| Crystal | Space group | Method | Mixing energy relative to Zr₂Si₂TeSe and Zr₂Si₂TeS in the P4mm structure [meV atom⁻¹] |
|---|---|---|---|
| SSeSi₄Te₂Zr₄ | No. 107 | OFR2 | 2.459 |